Calculated properties

crystal & space group & theory & remark & total magnetic moment per atom [Bohr magnetons per atom] \\
\hline
MoRh2Zn & P4/mmm & DFT-r2SCAN & - & 0.0 \\
Be$_{3}$Pt$_{2}$Ir$_{3}$ & P4/mmm & DFT-r2SCAN & the magnetic order is undecided & 0.1 \\
Ru$_{3}$Zr$_{2}$Sb$_{2}$ & R3m & DFT-r2SCAN & - & 0.0 \\
MgPbAgF$_{5}$ & C2/c & DFT-r2SCAN & - & 0.0 \\
ScCoO$_{3}$ & R3c & r2SCAN+rVV10 & - & 0.0 \\
Li$_{4}$Cl & I4$_{1}$/amd & DFT-r2SCAN & - & 0.0 \\
Pb2CdTeO6 & R-3 & DFT-r2SCAN & - & 0.0 \\
Pd$_{2}$LuB$_{2}$C & I4/mmm & DFT-r2SCAN & - & 0.0 \\
Zr$_{4}$Sb$_{3}$ & I$\bar{4}$3d & DFT-r2SCAN & - & 0.0 \\
TaFeP & F-43m & DFT-r2SCAN & - & 0.0 \\
LuAc2CoO6 & R-3 & r2SCAN+U & - & 0.0 \\
PtGe$_{2}$O$_{6}$ & P$\bar{3}$1m & DFT-r2SCAN & - & 0.0 \\
VCrP2 & P-6m2 & DFT-r2SCAN & - & 0.0 \\
Mg5Hg3 & P63/mcm & r2SCAN+rVV10 & - & 0.0 \\
MoTaCsO$_{6}$ & Cc & DFT-r2SCAN & - & 0.0 \\
NaLi2BN2 & I4/mmm & DFT-PBEsol & - & 0.0 \\
Mg$_{3}$Sc & Fm$\bar{3}$m & DFT-r2SCAN & - & 0.0 \\
Hf$_{3}$CeN$_{4}$ & R$\bar{3}$m & DFT-r2SCAN & - & 0.0 \\
SrBi2Al2O7 & C2/m & DFT-r2SCAN & - & 0.0 \\
ZnGa2GeN4 & P-42m & DFT-HSE06 & - & 0.0 \\
Li2CaSiO4 & Pmn21 & DFT-r2SCAN & - & 0.0 \\
HfTaB3 & Cmcm & DFT-r2SCAN & - & 0.0 \\
B$_{3}$PS$_{2}$ & R3m & r2SCAN+rVV10 & - & 0.0 \\
Mn$_{2}$MgH & I$\bar{4}$m2 & DFT-r2SCAN & - & 1.9 \\